| Crystal | Symmetry | Case | Functional | Remark | Phonon frequency at the scattering resonance [THz] |
|---|---|---|---|---|---|
| 3C-silicon carbide | - | gold at an interstitial site, charge +1 | PBEsol (partly with r2SCAN force constants) + T-matrix | not checked against measurements; the defect's scattering is probably a little low; a weak resonance can come from the cell's size; from a small supercell, whose images affect the defect strongly | 2.1 |
| diamond (carbon) | - | substitutional silver atom, neutral, 3 unpaired electrons | r2SCAN + T-matrix | not checked against measurements; leaves out scattering by the defect's spin or reorientation | 5.4 |
| wurtzite AlN | P63mc | Ta on Al's site, neutral, 2 unpaired electrons | r2SCAN + T-matrix | not checked against measurements; leaves out scattering by the defect's spin or reorientation | 2.7 |
| gallium arsenide | - | silicon at an interstitial site, charge +2 | r2SCAN + T-matrix | not checked against measurements; the defect's scattering is probably a little low; a weak resonance can come from the cell's size | 3.7 |